compound  space group  method  result
CoFe₆V₂  I4/mmm, tetragonal  r²SCAN  volume 12.0 Å³ per atom
V₃NbO₁₀(110)  I4/mmm, tetragonal  r2SCAN+rVV10  ionization energy 7.11 eV